Computed values

Boron at the silicon position (B_Si) in 4H-SiC (polytype 4H, total charge Q = -1, local symmetry C_3v) was studied in HSE06 at r2SCAN's lattice, where its average distance between the defect B atom and 4 neighboring C atoms equals 1.767 Å.